* UZrC₂ (space group R3̄m): r²SCAN density 10.25 g/cm³, energy above competing phases 10 meV/atom, cohesive energy 7.23 eV/atom, states at Fermi level 0.55 per eV per atom
* BaCu₆P₂ (space group P4/mmm): r2SCAN+rVV10 density 6.80 g/cm³, energy above competing phases 3 meV/atom, cohesive energy 4.17 eV/atom, states at Fermi level 0.30 per eV per atom
* TlNi₂Se₂ (space group I4/mmm): r²SCAN density 7.88 g/cm³, energy above competing phases 39 meV/atom, cohesive energy 3.60 eV/atom, states at Fermi level 0.51 per eV per atom
* IrBe3 (space group P63/mmc): r²SCAN density 9.58 g/cm³, cohesive energy 5.08 eV/atom, states at Fermi level 0.26 per eV per atom
* KBaP (space group P6̄2m): r2SCAN+rVV10 density 3.56 g/cm³, energy above competing phases 42 meV/atom, cohesive energy 3.08 eV/atom
* YSi₂B₂ (space group I4/mmm): r²SCAN density 4.18 g/cm³, cohesive energy 5.13 eV/atom, states at Fermi level 0.271 per eV per atom
* NiAs-type scandium monotelluride: r2SCAN+rVV10 density 5.66 g/cm³, energy above competing phases -16 meV/atom, cohesive energy 4.72 eV/atom, states at Fermi level 0.68 per eV per atom [experiment: density = 5.65 g/cm³ (hexagonal, 298 K)]
* CaLaN₂H (space group Pmn2₁): r2SCAN+rVV10 density 4.88 g/cm³, cohesive energy 4.86 eV/atom
* CaGaAlAs₂ (space group P6₃mc): r2SCAN+rVV10 density 4.18 g/cm³, energy above competing phases 27 meV/atom, cohesive energy 3.83 eV/atom
* sodium metagermanate (Na₂GeO₃) (space group Cmc2₁): r²SCAN density 3.36 g/cm³, energy above competing phases -60 meV/atom, cohesive energy 4.37 eV/atom [experiment: density = 3.31 g/cm³ (orthorhombic)]
* AcZnGaH (space group P3m1): r²SCAN density 7.78 g/cm³, cohesive energy 3.07 eV/atom
* SrCu₃O₄ (space group Pmmm): rev-vdW-DF2 density 5.38 g/cm³, energy above competing phases 59 meV/atom, states at Fermi level 0.25 per eV per atom
* NiZrSe₂ (space group P3m1): r²SCAN density 6.54 g/cm³, energy above competing phases 76 meV/atom, cohesive energy 4.96 eV/atom
* ScCuSn (space group P6₃mc): r²SCAN density 6.59 g/cm³, energy above competing phases 18 meV/atom, cohesive energy 4.30 eV/atom, states at Fermi level 0.15 per eV per atom
* TlCrSn₂Se₆ (space group P3̄1m): r2SCAN+rVV10 density 5.36 g/cm³, energy above competing phases 9 meV/atom, cohesive energy 3.47 eV/atom
* PbHfS₃ (space group Pnma): r2SCAN+rVV10 density 6.81 g/cm³, energy above competing phases -17 meV/atom, cohesive energy 5.17 eV/atom [experiment: density = 6.84 g/cm³ (orthorhombic, X-ray density)]